Computed values

| formula | case | method | remark | minimum Cl-Ti distance between adsorbate Cl and surface Ti [Å] |
|---|---|---|---|---|
| SnCl4 adsorbed on a bare TiN(100) slab | coverage 0.86 × 10¹⁴ cm⁻², molecular state | rev-vdW-DF2 | - | 2.52 |
| BCl3 on unpassivated C54-TiSi2(001) | coverage 0.64 × 10¹⁴ cm⁻², molecular state | rev-vdW-DF2 | the thin slab distorts; the surface is metastable, as it has a lower form | 2.62 |